DFT results

U4B3C5 (space group Pmm2, no. 25), uniaxially strained by +3.6% along [100] by r2SCAN meta-GGA => largest C–ligand distance in the first coordination shell 1.574 angstrom, average transverse strain -0.874 %
C22H10Cl4N2 (space group P-1, no. 2), under 6 GPa pressure by HSE06+D3 => largest C–ligand distance in the first coordination shell 1.423 angstrom, volumetric change -22.73 %
AgC2N3 (space group Pnma, no. 62) by r2SCAN meta-GGA => largest C–ligand distance in the first coordination shell 1.287 angstrom
C5H6N2O5 (space group P-1, no. 2) by HSE06+D3 => largest C–ligand distance in the first coordination shell 1.499 angstrom